Simulation summary

Within DFT (PBEsol), Mn substituting for Al at the Σ3 (112)[11̄0] symmetric tilt grain boundary in RhAl with the CsCl structure (1 solute atom per 0.87 nm²) (remark: not checked against measurements) is found to have an energy of the solute at its most stable segregation site minus that on a substitutional site in bulk RhAl of -0.06 eV.